Q: What does r²SCAN + Boltzmann transport with electron-phonon scattering give for B2 LuMg (space group Pm-3m) (remark: this method missed its lab check on Hall coefficients for a constant mean free path)?
A: The ordinary weak-field Hall coefficient at 295 K (negative if electron-like) is -1.40 ×10⁻¹⁰ m³/C and the phonon-limited Hall mobility at 295 K is 7.3 cm²/(V s).

Task: estimate the ωB97M-V//ωB97X-D3(BJ) result for the gas-phase dissociation MoCpH(CO)2⁻ → MoCp(CO)2⁻ + H (remark: not checked against measurements).
Answer: dissociation energy at 0 K 3.04 eV

Q: What does r²SCAN+rVV10 give for initially clean Al(110) after adsorption of 17.8 S atoms per nm² (simulation cell with a 0.90 nm² cross-section parallel to the surface) (remark: a rebuilt layer, which a real surface needn't reach; from a provisional projection)?
A: The mean ICOHP of the intact back bonds to Al before the modification (lifted surface Al bonded to 4 S of the added atoms) is -2.10 eV and the mean ICOHP of the intact back bonds to Al after the modification (lifted surface Al bonded to 4 S of the added atoms) is -0.29 eV.

Q: What does ωB97M-V//ωB97X-D3(BJ) give for the gas-phase dissociative ionization e⁻ + Si(GeH3)Cl3 → Si(GeH3)Cl2⁺ + Cl + 2 e⁻ (remark: not checked against measurements)?
A: The thermochemical threshold energy at 0 K is 11.77 eV.

Q: What does optB88-vdW//r²SCAN+rVV10 give for bis(cyclopentadienyl)ruthenium adsorbed on amorphous HfO2 surface bearing 6.7 OH groups per nm² (cell footprint 1.19 nm²) (remark: not checked against measurements; one patch of a glass that a learned potential made)?
A: The molecular adsorption energy (negative if bound) is -1.14 eV.

Q: What does HISS give for interstitial H in amorphous In-Ga-Zn oxide (In:Ga:Zn = 3:2:1) (Fermi level at the conduction band minimum, against ½H2) (remark: a learned potential made the glass; not checked against measurements)?
A: The standard deviation over sites of the formation energy (charge +1) is 0.27 eV and the standard deviation over sites of the formation energy (charge -1, counting only the hydride at -1) is 0.34 eV.

Q: What does RPBE//rev-vdW-DF2 give for the reaction Ru(CH3C(O)CHC(CH2)O)(acac)(CO)2* → Ru(acac)(CO)2* + CH3C(O)CHC(CH2)O* on Ru(10-11) (acac: acetylacetonate) (remark: close to its periodic image, so may depend on the cell's size)?
A: The activation barrier from the adsorbed reactant is 1.13 eV.

Q: What does r²SCAN+rVV10 give for a freestanding (001)-oriented monoclinic HfO2 (P21/c) thin film with a thickness of 6 cation layers (2×1 cell, bare, doped with 2 Gd for Hf and 1 O vacancy per 53 Å² cell, dopants in the second cation layer) (remark: not checked against measurements; includes a move of the O vacancy to the surface; the k-mesh can miss a band edge; 4f levels left out)?
A: The ionisation energy (face near the dopants) is 6.30 eV, the ionisation energy (far face) is 7.41 eV, the electron affinity (face near the dopants) is 2.78 eV, the electron affinity (far face) is 3.89 eV and the theoretical band gap (counting any surface states) is 3.52 eV.

Task: estimate the ωB97M-V//ωB97X-D3(BJ) result for the gas-phase dissociative ionization e⁻ + SnH2(NMe2)2 → SnH(NMe2)2⁺ + H + 2 e⁻ (remark: not checked against measurements).
Answer: thermochemical threshold energy at 0 K 9.30 eV

Q: What does HISS give for N_2O≡Si dangling bond near the Si(001)/Si4O5N2 interface (1.9 Å into the amorphous Si4O5N2 from interface 1, total charge 0, reaction: Si• + H2O → Si-OH + H) (remark: one path at one site in one model; an end point may not be fully relaxed; not checked against measurements)?
A: The energy of the final state relative to the neutral dangling bond alone and H2O in the gas is -0.42 eV.

Task: estimate the LAK on r²SCAN geometries result for Ge (Fd-3m) with As on 3.12% of the Ge sites (1.4×10²¹ cm⁻³) (periodic array of neutral dopants, at the undoped r2SCAN lattice, no spin-orbit coupling, conduction band edge taken at L) (remark: the same calculation in HSE06 missed its lab check; the sampled k-points may miss some valleys).
Answer: rise of the absorption edge (undoped host with as many electrons in jellium) 0.470 eV, optical effective mass (undoped host with as many electrons in jellium) 0.214 m_e and unscreened plasma energy (undoped host with as many electrons in jellium) 2.97 eV

Q: What does rev-vdW-DF2 give for the reaction CH3OH* → CH3* + OH* on Rh(111) (remark: this method missed its lab check)?
A: The activation barrier from the adsorbed reactant is 1.83 eV and the energy of the transition state relative to the gas-phase reactant is 1.17 eV.